When monoclinic AgCr2S4 [C2/m] is calculated with hybrid DFT (HSE06), the computed band gap is 0.00 eV. We ran hybrid DFT (HSE06) on TiRuIr2 [P4/mmm] and found that its computed band gap is 0.00 eV. When monoclinic C4H8Br2N4 [P2_1/c] is calculated with r2SCAN+rVV10, the distance to the next valence band is 0.00 eV. We ran r2SCAN+rVV10 on monoclinic AlGePSr2 [P2_1/m] and found that its elastic constant (C46) is -0.9 GPa. We ran DFT (r2SCAN) on rhombohedral Cu3S3Sr [R-3] and found that its formation energy is -0.86 eV per atom. When tetragonal Ag4Mg5Sn [P4/mmm] is calculated with DFT (r2SCAN), the unscreened plasma energy of free electrons is 7.33 eV, the least unscreened plasma energy over polarisations is 6.21 eV, the lowest plasmon is 9.36 eV, the plasmonic quality −ε1/ε2 at 633 nm is 1.5, the sunlight absorbed by an opaque piece is 16 % and the daylight through a 10 nm film is 24 %. We ran DFT (r2SCAN) on monoclinic La2NbO6Rb [C2/m] and found that its formation energy is -3.27 eV per atom. We ran DFT (r2SCAN) on triclinic Cr5InS8 [P1] and found that its nearest neighbours (Cr–S) is 2.35 Å and its nearest neighbours (In–S) is 3.00 Å. We ran DFT (r2SCAN) on orthorhombic Al4CuNiSr2 [Amm2] and found that its formation energy is -0.39 eV per atom. We ran DFT (r2SCAN) on orthorhombic In6Ni3Pr [Pmmn] and found that its reflectance (450 nm) is 53 %, its reflectance (550 nm) is 54 %, its reflectance (633 nm) is 54 % and its reflectance (650 nm) is 54 %. We ran DFT (r2SCAN) on orthorhombic Ca2IrRhSn4 [Amm2] and found that its absorption of a small sphere in water (400 to 700 nm) is 17 μm²/μm³ and its absorption of a small sphere in water (700 to 1350 nm) is 7.6 μm²/μm³. We ran DFT (r2SCAN) on hexagonal AsC2InSc4 [P-6m2] and found that its interband ε2 (3 eV) is 8.2 and its interband ε2 (5 eV) is 7.9. We ran DFT (r2SCAN) on PbCrPaO6 [P312] and found that its hole mass (in the ab plane) is 6.1 m_e and its hole mass (along c) is 3.7 m_e. We ran r2SCAN+SOC on monoclinic Ge(SO4)2·2H2O [P2_1/c] and found that its valence spin splitting is 0.00 meV, its valence spin splitting coefficient α is 0.00 eV Å, its conduction spin splitting is 0.00 meV and its conduction spin splitting coefficient α is 0.00 eV Å. When orthorhombic As3Ba3In [Cmce] is calculated with r2SCAN+rVV10, the hole mass (along c) is 0.39 m_e, the hole mass (along b) is 1.3 m_e and the hole mass (along a) is 4.4 m_e. When tetragonal Ca5GeSi2 [I4/mcm] is calculated with DFT (r2SCAN), the formation energy is -0.63 eV per atom. When cubic FeRhRuSi [F-43m] is calculated with DFT (r2SCAN), the mean Bader basin volume (Fe) is 9.3 Å³, the mean Bader basin volume (Ru) is 15.5 Å³, the mean Bader basin volume (Rh) is 15.4 Å³ and the mean Bader basin volume (Si) is 10.9 Å³. When trigonal Hf2InRh3 [P-3m1] is calculated with DFT (r2SCAN), the mean Bader basin volume (Hf) is 12.8 Å³, the mean Bader basin volume (Rh) is 19.9 Å³ and the mean Bader basin volume (In) is 16.2 Å³. When orthorhombic Ge2LaNi [Cmmm] is calculated with DFT (r2SCAN), the absorption of a small sphere in water (400 to 700 nm) is 18 μm²/μm³ and the absorption of a small sphere in water (700 to 1350 nm) is 5.5 μm²/μm³. We ran r2SCAN+U on tetragonal CuF4Tl2 [I4/mmm] and found that its volume is 16.9 Å³ per atom. When monoclinic C9H16N2O7S [P2_1] is calculated with DFT (r2SCAN), the r2SCAN gap without the coupling is 3.95 eV. We ran DFT (r2SCAN) on BaPt2Ga2 [P4/nmm] and found that its computed band gap is 0.00 eV. We ran r2SCAN+rVV10 on monoclinic C5H9LiO2 [P2_1/c] and found that its hole density of states mass is 14 m_e, its effective density of valence states at 300 K is 1.3e+21 per cm³ and its distance to the next valence band is 0.00 eV. When tetragonal Ni2ZnZr2 [P4/mbm] is calculated with DFT (r2SCAN), the nearest neighbours (Ni–Ni) is 2.49 Å, the nearest neighbours (Zr–Ni) is 2.57 Å and the nearest neighbours (Ni–Zn) is 2.76 Å.